DFT results

AuAg2Sn in I-4m2, Cd substituting for Au, 1 in 8; BEEF-vdW (remark: doubtful: it includes the strain energy of another functional's geometry); substitution energy 0.46 eV
GaGeY in P3m1, (11-20) slab, 6.2 Å thick layer; HSE (remark: doubtful: it includes the strain energy of another functional's geometry); surface energy 0.99 J/m²
K2CdSnS4 in I-42m; GGA-PBEsol; lowest optical phonon at the zone centre (negative if imaginary) 66.81 cm⁻¹
CuHfInSe4 in Imma, neutral missing selenium atom (next to 1 Cu, 1 Hf and 2 In), 28-atom simulation cell, with respect to the elemental phases; r²SCAN; formation energy 2.82 eV
Ag2HfS6Ti2 in P-31m; vdW-DF-cx; density of states within about 0.4 eV of the Fermi level 0.566 states/eV per atom
Pt2NiZn in I4/mmm, (100) surface, 7.8 Å film; TM; net magnetic moment 0.28 μB per atom
ordered Cd0.25Hg0.75As2 in C222; PET-OMat-S (machine-learned potential); formation energy 0.04 eV per atom
NbO4Ru in I41md, (110) slab, 9.6 Å thick layer; r²SCAN (remark: doubtful); work function 6.30 eV
stannite-type Cu2HgSe4Sn, substitutional hafnium on the tin site, substitution level 1/4; r²SCAN; lattice constant a 5.865 Å; lattice constant c 11.46 Å; mean distance from the doped site to its 4 nearest neighbours 2.536 Å; change in volume per atom -0.203 %
NaCl-type scandium monosulphide, substitutional bismuth on the scandium site, substitution level 1/27; GGA-PBEsol; density of states within about 0.4 eV of the Fermi level 0.457 states/eV per atom
BaIr2As2 in I4/mmm, (101) surface, 15.4 Å film; r²SCAN; mean distance to the nearest neighbour 2.587 Å; distance between the film's outermost nuclei 14.66 Å; shortest distance between two atoms 2.341 Å
Ru3Ti4W in P4/mmm, substitutional tantalum on the titanium site (8-fold site), substitution level 1/16; GGA-PBEsol; substitution energy 0.50 eV
Y2CBr2 in R-3m, sheet, 2 layers; optB88-vdW; mean electron effective mass 0.34 electron masses
Si11C in P-4m2, neutral Cu interstitial, 48-atom cell; r2SCAN+D3(BJ)-ATM; density of states within about 0.4 eV of the Fermi level 0.104 states/eV per atom
Mo3Nb4Ru2 in P-3m1; r²SCAN; volume 16.2 Å³ per atom
Co2LaZn5 in Immm, (010) slab, 10.8 Å thick layer; GGA-PBEsol; work function 4.07 eV
Na2UO3 in C2/m, (010) surface, 5.1 Å film; optB86b-vdW+U+SOC; ionization potential 2.72 eV
F6In2Ti in C2/m, (010) slab, 15.0 Å thick layer; r²SCAN; electron affinity 4.65 eV
BaNi2Ga2 in I4/mmm, (100) surface, 6.2 Å film; r2SCAN+rVV10; work function 3.37 eV
Cs2NiBr5 in I4mm, (100) surface, 11.3 Å film; vdW-DF-C09; net magnetic moment 0.12 μB per atom
ScNbGe, (001) film, about 7 Å thick (on the ordered crystal's own axes), with As for the outermost Sc; BEEF-vdW; work function 4.42 eV
Co2Ni5Pt2 in C2/m; HSE; density of states within about 0.2 eV of the Fermi level 0.292 states/eV per atom; spin polarisation near the Fermi level -33.12 %; largest spin moment on one atom 2.222 μB
Ge4MoTi in F222; PET-MAD-S 1.6 (machine-learned potential); formation energy -0.24 eV per atom
IrMoTi3 in Cmcm, (001) slab, 6.6 Å thick layer; r2SCAN+SOC (remark: doubtful: it includes the strain energy of another functional's geometry); surface energy 2.40 J/m²